{"formula": "hydroxylated monoclinic ZrO2(-111), with 4.5 bridging OH per nm²", "case": "tetrakis(dimethylamido)zirconium adsorbed on a full inhibitor layer of acetic acid (bound by AcOH + OH* → C2H3O2* + H2O; 4.5 per nm²), less one molecule per cell,, 1.33 nm² cell", "xc": "rev-vdW-DF2//r2SCAN+rVV10", "remark": "not checked against measurements", "molecular E_ads, negative for exothermic adsorption [eV]": -0.83}
{"formula": "ZrCl(OH)⁻ formation through loss of neutral OH in DEA to gaseous ZrCl(OH)₂", "xc": "PBE0-D3(BJ)//ωB97X-D3(BJ)", "remark": "not checked against measurements", "thermochemical threshold E_th(0 K) [eV]": 4.69}
{"formula": "wurtzite AlN", "sg": "P63mc", "case": "Os on Al's site, in its lowest form at each charge", "xc": "DFT-r2SCAN", "remark": "not checked against measurements", "V_rel (q = 0) [Å3]": 4.7, "slope of the defect formation energy versus biaxial strain in the (001) plane (tensile positive) for charge state 0 [meV/%]": -196, "dE_f/dε for uniaxial stress ∥ [100] (ε > 0 in tension, q = 0, min. over orientations) [meV/%]": -88, "strain sensitivity of the defect formation energy under [100] uniaxial tensile stress, signed maximum over orientations (q = 0) [meV/%]": -33}
{"formula": "t-phase Hf₀.₅Zr₀.₅O₂ (P42/nmc) with 18.8% Sc (cation-site basis) and 4.69% compensating O vacancies (O-site basis)", "case": "no applied stress, one SQS realization with cell contents Hf₁₃Zr₁₃Sc₆O₆₁", "xc": "r2SCAN+rVV10", "remark": "the tetragonal cell is distorted, and is tetragonal only on average; nearer to cubic than to tetragonal", "effective coordination number (ECN) of O": 3.6, "average bond distance of O to its bonded neighbors [angstrom]": 2.148}
{"formula": "Au grown pseudomorphically on Ag(110)", "xc": "rev-vdW-DF2", "remark": "the same calculation in r2SCAN+rVV10 missed its lab check on wetting", "ΔE per atom for adding monolayer 1 from unstrained bulk metal (< 0 for wetting) [eV]": -0.09, "incremental formation energy per atom of layer 2 vs. unstrained bulk metal [eV]": 0.01, "incremental formation energy per atom of layer 3 vs. unstrained bulk metal [eV]": 0.03, "excess surface energy of the monolayer-covered substrate over the bare substrate, bulk-metal reference [J m-2]": -0.12, "E_b(1 ML) = (E_slab + N E_atom − E_ML/slab)/N [eV]": 3.46, "overlayer-to-subsurface energy difference per atom, E_sub − E_surf, for the first ML capped by one substrate layer [eV]": -0.07}
{"formula": "thermal ALD of Ir on Ir(111) using Ir(EtCp)(COD) and N₂O", "case": "doses: 10 Pa for 2 s then 100 Pa for 10 s, with 5 s purges, cod: 1,5-cyclooctadiene", "xc": "a mean-field microkinetic model on optB88-vdW//rev-vdW-DF2 (worse than guessing on published processes)", "remark": "this model missed its lab check; the model has no sink for the precursor's carbon, so any that stays limits growth; etching; that may be false, as this functional puts deposition too far uphill; the outcome rests on a by-product's vapour pressure, which is very unsure; etching may be this functional's error", "net GPC (Ir, 400 °C) [atoms/nm²]": -0.51}
{"formula": "amorphous oxide with a metal composition of In:Ga:Zn = 2:2:1", "case": "O atom (bonded to 2 In and 1 Ga at 1.84 to 2.22 Å), defect-free, melt-quenched sample 3", "xc": "LAK on r2SCAN geometries", "remark": "such values missed their lab check; a learned potential made the glass", "¹⁷O C_Q [MHz]": 5.13}
{"formula": "low-density amorphous InGaZnO₄ (5.53 g/cm³)", "case": "O atom (bonded to 2 Ga and 2 Zn; to 1 In, 2 Ga and 2 Zn without the defect; 3.87 Å from the defect) at an O vacancy (charge 0; the missing O was bonded to 3 In; nearest metals In at 1.8 Å, In at 2.3 Å, In at 2.3 Å, Ga at 3.6 Å and Zn at 3.6 Å)", "xc": "LAK on r2SCAN geometries", "remark": "such values missed their lab check; a learned potential made the glass", "¹⁷O C_Q [MHz]": 3.06}
{"formula": "free pair of neutral chromium and mercury atoms", "case": "lowest electronic state found, relative to the separated-atom limit", "xc": "scalar-relativistic PBE0", "remark": "not checked against measurements", "interatomic potential at 0.3 Å [eV]": 10596.1, "interatomic potential at 0.35 Å [eV]": 7050.6, "interatomic potential at 0.4 Å [eV]": 4801.9, "interatomic potential at 0.45 Å [eV]": 3380.3, "interatomic potential at 0.5 Å [eV]": 2449.3, "interatomic potential at 0.6 Å [eV]": 1345.4}
{"formula": "hydroxylated α-Al2O3(0001), with 15.3 bridging OH per nm²", "case": "N atom (in C10H24MoN3; bonded to 2 C and Mo; accepting an H bond from O) of the adsorbed product of the step O-H* + Mo(NtBu)2(NMe2)2 → O-Mo(NtBu)2(NMe2)* + HNMe2, coverage 0.73 per nm²", "xc": "HSE06 ΔSCF on r2SCAN+rVV10 geometries", "remark": "its lab check passed, but had no case like this; the product may have lower forms", "binding energy E_b of the nitrogen 1s level with respect to the vacuum level of the surface without adsorbates (calibrated to one measured line) [eV]": 402.86}
{"formula": "the gas-phase dissociative ionization e⁻ + SnH3Cl → SnH3 + Cl⁺ + 2 e⁻", "xc": "CCSD(T)//ωB97X-D3(BJ)", "remark": "not checked against measurements", "thermochemical threshold E_th(0 K) [eV]": 16.84}
{"formula": "otherwise H-covered Ge (001)-2×1 surface with −3.0% in-plane lattice strain", "case": "reaction B2H6(g) → BH3* + BH3(g) (dissociative adsorption) at the two atoms of one dimer (bare Ge and bare Ge), cell cross-section 2.41 nm² parallel to the surface", "xc": "HSE06-D3(BJ)//r2SCAN+rVV10", "remark": "not checked against measurements", "adsorption energy before reaction, E(adsorbed) − E(separated) [eV]": -0.41, "ΔE_rxn from the separated reactants to the separated products [eV]": 1.06, "reaction energy for the lowest-energy site found, between separated reactants and separated products [eV]": 0.67}